Simulation summary

(101)-oriented α-cristobalite SiO2 with 4.9 single surface silanol groups per square nanometer, etch step (*O)SiF2(CH3) + H2O(g) → *OH + SiF2(CH3)(OH)(g) (H2O breaking the last Si-O back bond), in-plane cell area of 1.63 nm² | r²SCAN+rVV10 | d(O–H) of the new bond in the product 0.97 Å